Computed values

- MgZnO₂ (Pmma, #51): hybrid DFT (HSE06) unit-cell parameter a 8.473 Å, unit-cell edge length b 3.002 Å, lattice constant c 5.988 Å, density ρ 5.307 g/cm3, average nearest-neighbor distance ⟨dNN⟩ 2.106 Å, smallest interatomic separation 2.098 Å
- W₂TiMoTe₈ (P3m1, #156), Cr replacing W (Cr_W) (site 1 of 2), 1 in 6: r²SCAN+rVV10 unit-cell parameter a 3.597 Å, lattice constant c 28.17 Å, mean distance between the dopant and its 6 nearest neighbours 2.696 Å, lattice volume change on a per-atom basis 0.265 %
- Ag₃Al (C2/c, #15): DFT (r2SCAN) unit-cell parameter a 9.974 Å, unit-cell edge length b 5.671 Å, lattice constant c 5.085 Å
- LaScC (Pmmn, #59), Sr replacing La (Sr_La), 1 in 12: DFT (r2SCAN) unit-cell parameter a 3.576 Å, unit-cell edge length b 4.623 Å, lattice constant c 8.546 Å, mean distance between the dopant and its 2 nearest neighbours 2.818 Å, lattice volume change on a per-atom basis 0.926 %
- ZrTi₂SnSe₈, sheet: DFT (r2SCAN) unit-cell parameter a 6.443 Å, unit-cell edge length b 7.429 Å, vertical distance between the top and bottom atoms 3.129 Å
- Sr3Sc2Cu2O5Se2 (I4/mmm), Bi substituting for Se, 1 in 4: DFT (r2SCAN) unit-cell parameter a 4.110 Å, lattice constant c 27.41 Å, mean distance between the dopant and its 4 nearest neighbours 2.651 Å, lattice volume change on a per-atom basis 3.269 %
- LaNiBN (P4/nmm, #129): DFT (r2SCAN) unit-cell parameter a 3.751 Å, lattice constant c 7.362 Å, density ρ 7.130 g/cm3, average nearest-neighbor distance ⟨dNN⟩ 1.890 Å, smallest interatomic separation 1.449 Å [experimental value: a = 3.727 Å (tetragonal)]
- magnesium orthovanadate (Cmce, #64), Ge replacing vanadium (Ge_V), 1 in 4: DFT (r2SCAN) unit-cell parameter a 6.070 Å, unit-cell edge length b 11.33 Å, lattice constant c 8.336 Å, mean distance between the dopant and its 4 nearest neighbours 1.766 Å, lattice volume change on a per-atom basis 0.292 %
- Rh₂PtAl (I4̄m2, #119), Ge replacing Al (Ge_Al), 1 in 8: DFT (r2SCAN) unit-cell parameter a 3.870 Å, lattice constant c 7.531 Å, mean distance between the dopant and its 12 nearest neighbours 2.724 Å, lattice volume change on a per-atom basis 0.232 %
- GaAl₃N₃P (Pm, #6): DFT (r2SCAN) unit-cell parameter a 5.363 Å, unit-cell edge length b 3.297 Å, lattice constant c 5.738 Å
- CdHgZnSe₃ (P1, #1): DFT (PBEsol) unit-cell parameter a 4.190 Å, unit-cell edge length b 6.883 Å, lattice constant c 11.18 Å
- CdZn₃Se₃Te (R3m, #160): DFT (r2SCAN) unit-cell parameter a 8.348 Å, lattice constant c 10.18 Å
- VCrPd₆ (P4/mmm, #123): DFT (PBEsol) unit-cell parameter a 3.841 Å, lattice constant c 7.671 Å
- Ag₃Zn₄Al₂ (C2/m, #12): DFT (r2SCAN) (remark: doubtful: the k-mesh, or the interpolation on it, may be too coarse) unit-cell parameter a 12.10 Å, unit-cell edge length b 3.946 Å, lattice constant c 6.179 Å
- PtGaSi (P4/nmm, #129): DFT (r2SCAN) unit-cell parameter a 4.126 Å, lattice constant c 5.861 Å, density ρ 9.746 g/cm3, average nearest-neighbor distance ⟨dNN⟩ 2.504 Å, smallest interatomic separation 2.445 Å
- PdNi₂Sn (P4/mmm, #123): DFT (r2SCAN) unit-cell parameter a 3.849 Å, lattice constant c 3.714 Å